Simulation summary

DFT-HSE06 run on ZnSO4 in #19 finished: minimum direct CB1–CB2 splitting near the CBM (HSE06, up to 5 eV) = 1.93 eV
DFT-HSE06 run on CdCl2O8 in #205, carriers: electrons finished: minimum direct CB1–CB2 splitting near the CBM (HSE06, up to 5 eV) = 1.96 eV
DFT-HSE06 run on BeSi4O9 in #37 finished: minimum direct CB1–CB2 splitting near the CBM (HSE06, up to 5 eV) = 1.04 eV
DFT-HSE06 run on Al2CdMg2BaGe2O10F2 in #5, carriers: electrons finished: minimum direct CB1–CB2 splitting near the CBM (HSE06, up to 5 eV) = 1.61 eV
DFT-HSE06 run on Be2GeSi7O18 in #1, carriers: electrons finished: minimum direct CB1–CB2 splitting near the CBM (HSE06, up to 5 eV) = 0.96 eV
DFT-HSE06 run on Ti3Bi4O12 in #9 finished: minimum direct CB1–CB2 splitting near the CBM (HSE06, up to 5 eV) = 0.19 eV
DFT-HSE06 run on SrSi4O9 in #188 finished: minimum direct CB1–CB2 splitting near the CBM (HSE06, up to 5 eV) = 1.25 eV
DFT-HSE06 run on Ba2As2O7 in #2 finished: minimum direct CB1–CB2 splitting near the CBM (HSE06, up to 5 eV) = 0.80 eV
DFT-HSE06 run on Mg4Sb2O9 in #165, carriers: electrons finished: minimum direct CB1–CB2 splitting near the CBM (HSE06, up to 5 eV) = 0.64 eV
DFT-HSE06 run on YAsO4 in P21/c, carriers: electrons finished: minimum direct CB1–CB2 splitting near the CBM (HSE06, up to 5 eV) = 0.93 eV
DFT-HSE06 run on Sr3(AsO4)2 in R-3m finished: minimum direct CB1–CB2 splitting near the CBM (HSE06, up to 5 eV) = 1.27 eV
DFT-HSE06 run on Sr3BO3As in #194 finished: minimum direct CB1–CB2 splitting near the CBM (HSE06, up to 5 eV) = 0.58 eV